Relaxed structures from a DFT study of C on Si's site next to Sc on Si's site in SiC (P63mc); 4H polytype

They can include metastable forms, forms that only their symmetry keeps from distorting, and reference structures, such as a clean host or a free molecule. Many lattices were held, and may come from another functional. Learned potentials proposed many of the starting structures, and made any amorphous part.

A supercell with the defect (49 C, 1 Sc and 46 Si atoms, charge -1), relaxed in r2SCAN:
96
Lattice="9.2337 5.3311 0 -9.2337 5.3311 0 0 5.3311 10.0772" pbc="T T T"
Si 3.058 5.301 0.002
Si -6.172 5.384 0
Si -4.652 7.982 0.014
Si 1.536 8.01 0.005
C 1.552 2.674 1.691
C -6.154 5.332 1.887
C -3.075 5.333 1.895
C 0.007 5.333 1.892
C 3.083 5.333 1.889
C 6.155 5.327 1.893
C -4.609 7.995 1.901
C -1.536 7.994 1.891
C 1.539 7.998 1.897
C 4.613 7.997 1.886
C 0.002 10.662 1.889
C -1.541 2.669 2.041
Si 0.013 1.794 2.481
Si -4.614 4.441 2.515
Si -1.533 4.435 2.537
Si 1.545 4.425 2.473
Si 4.62 4.442 2.522
Si -6.169 7.117 2.472
Si -3.071 7.107 2.529
Si 0.002 7.106 2.523
Si 3.082 7.107 2.516
Si 6.163 7.114 2.531
Si -1.536 9.775 2.522
Si 1.541 9.778 2.516
C 1.546 4.425 4.387
C -1.532 4.462 4.436
C -6.164 7.108 4.386
C -3.069 7.114 4.431
C 0.003 7.11 4.422
C 3.083 7.101 4.407
C 6.143 7.105 4.431
C -4.615 9.773 4.417
C -1.533 9.774 4.425
C 1.545 9.77 4.408
C 4.618 9.771 4.412
C 0.032 12.438 4.403
Si -3.078 5.332 5.043
Si 0.015 5.331 5.04
Si 3.076 5.328 5.036
Si -7.688 7.994 5.038
Si -4.624 7.994 5.029
Si 1.549 7.994 5.023
Si 4.613 7.995 5.048
Si 7.704 7.999 5.021
Si -3.078 10.668 5.042
Si 0.013 10.665 5.038
Si 3.078 10.66 5.035
Si -1.528 8.002 5.08
C 0.028 5.333 6.926
C -4.633 7.988 6.911
C 1.563 7.991 6.887
C 4.608 7.999 6.938
C -6.159 10.668 6.935
C -3.076 10.671 6.917
C 0.013 10.661 6.928
C 3.075 10.653 6.935
C 6.145 10.653 6.917
C -1.532 13.325 6.927
C 1.544 13.33 6.923
C -1.52 8.002 7.001
Si -1.538 6.174 7.562
Si 1.545 6.261 7.582
Si -6.164 8.894 7.563
Si -3.116 8.905 7.562
Si 0.095 8.89 7.597
Si 3.058 8.869 7.588
Si 6.151 8.877 7.561
Si -1.529 11.54 7.555
Si 4.613 11.545 7.557
Si -4.615 11.555 7.565
Si 1.545 11.56 7.566
Si 0.008 14.22 7.561
C -1.552 6.001 9.385
C 0.394 8.893 9.446
C -3.272 8.983 9.382
C 1.545 6.424 9.508
C 2.965 8.796 9.523
C 6.117 8.841 9.457
C -6.208 8.925 9.457
C -1.509 11.505 9.452
C 4.6 11.528 9.451
C -4.628 11.573 9.459
C 1.568 11.593 9.46
C 0.019 14.217 9.456
Sc -1.486 8.013 9.978
C 1.598 8.039 10.048
Si 0.011 5.354 10.073
Si -4.658 8.015 10.064
Si 0.086 10.632 10.075
Si 6.15 10.623 10.069
Si -3.104 10.666 10.069
Si -1.535 13.313 10.072

A supercell with the defect (49 C, 1 Sc and 46 Si atoms, charge -1), relaxed in HSE06:
96
Lattice="9.2337 5.3311 0 -9.2337 5.3311 0 0 5.3311 10.0772" pbc="T T T"
Si 4.58 2.652 0.014
Si 3.056 5.298 0.001
Si -6.173 5.386 -0.001
Si 1.536 8.011 0.005
C 1.553 2.673 1.678
C -6.154 5.332 1.887
C -3.075 5.333 1.895
C 0.007 5.333 1.892
C 3.083 5.332 1.889
C 6.155 5.327 1.893
C -4.609 7.995 1.902
C -1.535 7.994 1.891
C 1.539 7.998 1.898
C 4.613 7.997 1.886
C 0.003 10.662 1.889
C -1.54 2.669 2.041
Si 0.015 1.794 2.48
Si -4.614 4.441 2.515
Si -1.533 4.436 2.538
Si 1.545 4.423 2.47
Si 4.62 4.443 2.522
Si -6.17 7.117 2.47
Si -3.071 7.107 2.529
Si 0.002 7.106 2.523
Si 3.082 7.107 2.516
Si 6.163 7.114 2.532
Si -1.535 9.775 2.521
Si 1.541 9.778 2.516
C 1.546 4.423 4.385
C -1.532 4.463 4.437
C -6.165 7.108 4.385
C -3.068 7.114 4.432
C 0.003 7.11 4.422
C 3.083 7.101 4.407
C 6.143 7.105 4.432
C -4.616 9.773 4.418
C -1.532 9.774 4.425
C 1.545 9.77 4.408
C 4.618 9.771 4.412
C 0.034 12.438 4.402
Si -3.078 5.332 5.043
Si 0.016 5.331 5.039
Si 3.075 5.328 5.036
Si -7.687 7.993 5.039
Si -4.625 7.994 5.027
Si 1.549 7.994 5.021
Si 4.612 7.996 5.049
Si 7.704 7.998 5.019
Si -3.078 10.668 5.042
Si 0.013 10.665 5.037
Si 3.078 10.66 5.035
Si -1.527 8.003 5.081
C 0.03 5.334 6.927
C -4.633 7.987 6.911
C 1.563 7.991 6.886
C 4.607 8 6.94
C -6.16 10.669 6.936
C -3.076 10.671 6.916
C 0.013 10.661 6.928
C 3.074 10.652 6.936
C 6.144 10.653 6.917
C -1.531 13.325 6.926
C 1.544 13.33 6.923
C -1.52 8.003 7.002
Si -1.538 6.174 7.561
Si 1.546 6.263 7.584
Si -6.164 8.894 7.564
Si -3.117 8.905 7.56
Si 0.097 8.89 7.598
Si 3.056 8.868 7.591
Si 6.151 8.877 7.561
Si -1.529 11.54 7.555
Si 4.613 11.545 7.557
Si -4.615 11.555 7.566
Si 1.545 11.56 7.567
Si 0.008 14.22 7.561
C -1.552 6.001 9.385
C 0.399 8.889 9.45
C -3.274 8.983 9.382
C 1.546 6.436 9.513
C 2.957 8.79 9.528
C 6.116 8.84 9.457
C -6.21 8.928 9.457
C -1.508 11.504 9.452
C 4.599 11.527 9.452
C -4.628 11.574 9.459
C 1.568 11.593 9.46
C 0.019 14.218 9.456
Sc -1.487 8.014 9.976
Si 0.012 5.355 10.072
Si -4.661 8.015 10.064
C 1.601 8.034 10.052
Si 0.089 10.631 10.073
Si 6.15 10.621 10.068
Si -3.105 10.667 10.069
Si -1.535 13.313 10.072

A supercell with the defect (49 C, 1 Sc and 46 Si atoms, charge -1), relaxed in PBEsol:
96
Lattice="9.2337 5.3311 0 -9.2337 5.3311 0 0 5.3311 10.0772" pbc="T T T"
Si 4.58 2.653 0.015
Si 3.054 5.294 0.001
Si -6.173 5.386 0
Si 1.534 8.01 0.007
C 1.554 2.672 1.668
C -6.154 5.331 1.888
C -3.075 5.334 1.896
C 0.006 5.334 1.892
C 3.083 5.332 1.889
C 6.155 5.327 1.894
C -4.609 7.994 1.903
C -1.535 7.995 1.89
C 1.539 7.998 1.899
C 4.612 7.996 1.886
C 0.004 10.662 1.89
C -1.54 2.669 2.03
Si 0.019 1.795 2.474
Si -4.614 4.441 2.515
Si -1.533 4.436 2.534
Si 1.545 4.42 2.47
Si 4.619 4.442 2.523
Si -6.172 7.117 2.47
Si -3.07 7.108 2.53
Si 0.001 7.106 2.524
Si 3.081 7.106 2.516
Si 6.162 7.113 2.528
Si -1.535 9.775 2.521
Si 1.541 9.777 2.517
C 1.546 4.423 4.383
C -1.531 4.462 4.435
C -6.165 7.108 4.384
C -3.067 7.115 4.432
C 0.002 7.11 4.422
C 3.083 7.1 4.408
C 6.143 7.106 4.429
C -4.616 9.773 4.418
C -1.532 9.774 4.424
C 1.546 9.769 4.408
C 4.618 9.771 4.412
C 0.034 12.438 4.398
Si -3.078 5.332 5.042
Si 0.017 5.331 5.039
Si 3.075 5.328 5.037
Si -7.687 7.993 5.039
Si -4.625 7.994 5.027
Si 1.549 7.994 5.022
Si 7.705 7.998 5.017
Si -3.078 10.668 5.041
Si 0.013 10.665 5.037
Si 3.078 10.66 5.036
Si -1.527 8.003 5.082
Si 4.612 7.996 5.05
C 0.03 5.335 6.928
C -4.633 7.986 6.911
C 1.563 7.991 6.886
C 4.607 8 6.941
C -6.16 10.669 6.937
C -3.075 10.671 6.916
C 0.012 10.661 6.928
C 3.074 10.651 6.937
C 6.145 10.654 6.917
C -1.531 13.325 6.924
C 1.544 13.33 6.924
C -1.519 8.005 7.002
Si -1.538 6.177 7.559
Si 1.546 6.262 7.588
Si -6.163 8.893 7.565
Si -3.115 8.904 7.559
Si 0.095 8.89 7.6
Si 3.056 8.868 7.595
Si 6.152 8.878 7.561
Si -1.53 11.541 7.555
Si 4.613 11.545 7.558
Si -4.614 11.554 7.566
Si 1.544 11.559 7.567
Si 0.008 14.221 7.562
C -1.552 6.007 9.387
C -3.271 8.98 9.383
C 1.547 6.443 9.517
C 2.951 8.785 9.531
C 6.116 8.841 9.457
C -6.209 8.927 9.458
C 0.403 8.882 9.454
C -1.507 11.504 9.452
C 4.596 11.525 9.452
C -4.626 11.572 9.459
C 1.566 11.592 9.46
C 0.018 14.223 9.457
Sc -1.487 8.017 9.972
Si 0.018 5.361 10.074
C 1.601 8.031 10.052
Si 0.085 10.628 10.075
Si 6.148 10.624 10.07
Si -3.102 10.666 10.071
Si -1.534 13.315 10.072
Si 4.572 13.343 10.065

A supercell with the defect (49 C, 1 Sc and 46 Si atoms, charge -1), relaxed in RPBE:
96
Lattice="9.2337 5.3311 0 -9.2337 5.3311 0 0 5.3311 10.0772" pbc="T T T"
Si 4.581 2.653 0.014
Si 3.056 5.296 0.001
Si 1.535 8.011 0.007
C 1.552 2.673 1.677
C -6.154 5.331 1.887
C -3.075 5.333 1.895
C 0.006 5.333 1.892
C 3.083 5.332 1.889
C 6.155 5.328 1.893
C -4.609 7.995 1.903
C -1.536 7.995 1.89
C 1.539 7.998 1.899
C 4.613 7.996 1.885
C 0.003 10.662 1.889
C -1.54 2.669 2.04
Si 0.018 1.795 2.48
Si -4.614 4.441 2.515
Si -1.533 4.437 2.537
Si 1.545 4.421 2.471
Si 4.619 4.442 2.523
Si -6.172 7.117 2.472
Si -3.071 7.108 2.53
Si 0.001 7.106 2.524
Si 3.082 7.106 2.516
Si 6.162 7.113 2.531
Si -1.535 9.775 2.521
Si 1.541 9.777 2.517
C 1.546 4.423 4.384
C -1.531 4.463 4.436
C -6.165 7.108 4.384
C -3.068 7.115 4.431
C 0.002 7.11 4.421
C 3.083 7.1 4.407
C 6.143 7.105 4.431
C -4.616 9.773 4.418
C -1.532 9.774 4.424
C 1.545 9.77 4.408
C 4.618 9.771 4.412
C 0.034 12.438 4.401
Si -3.078 5.333 5.042
Si 0.017 5.331 5.039
Si 3.075 5.327 5.037
Si -7.687 7.993 5.04
Si -4.625 7.994 5.027
Si 1.549 7.994 5.021
Si 4.612 7.996 5.05
Si 7.705 7.998 5.017
Si -3.078 10.668 5.041
Si 0.013 10.665 5.037
Si 3.078 10.66 5.035
Si -1.527 8.003 5.082
C 0.03 5.334 6.927
C -4.633 7.986 6.91
C 1.563 7.99 6.886
C 4.607 8.001 6.941
C -6.16 10.668 6.936
C -3.075 10.671 6.916
C 0.011 10.661 6.928
C 3.074 10.652 6.936
C 6.145 10.654 6.917
C -1.531 13.325 6.925
C 1.544 13.33 6.924
C -1.519 8.004 7.002
Si -1.537 6.176 7.559
Si 1.546 6.26 7.586
Si -6.162 8.893 7.564
Si -3.116 8.904 7.559
Si 0.095 8.89 7.598
Si 3.057 8.869 7.593
Si 6.152 8.878 7.561
Si -1.53 11.541 7.555
Si 4.613 11.545 7.558
Si -4.615 11.554 7.566
Si 1.544 11.559 7.567
Si 0.008 14.22 7.561
C -1.551 6.004 9.386
C 0.4 8.889 9.449
C -3.272 8.982 9.382
C 1.545 6.435 9.514
C 2.957 8.789 9.528
C 6.117 8.841 9.457
C -6.209 8.927 9.458
C -1.508 11.504 9.452
C 4.599 11.527 9.452
C -4.627 11.573 9.459
C 1.568 11.593 9.46
C 0.018 14.22 9.456
Sc -1.486 8.017 9.978
Si 0.017 5.357 10.072
C 1.599 8.033 10.052
Si 0.085 10.631 10.074
Si 6.149 10.623 10.07
Si -6.174 10.716 10.076
Si -3.103 10.667 10.07
Si -1.534 13.314 10.071
Si 4.572 13.344 10.064
